Crystal; Space group; Case; Functional; Remark; Calculated energy band gap [eV]; lab value
stannite Cu2ZnSiTe4; I-42m; +1.5% uniaxial strain along [110]; PBEsol; doubtful: the gap is so narrow that the bands may be crossed or inverted; 0.06; unstrained Cu2ZnSiTe4 (tetragonal, I-42m): band gap = 1.47 eV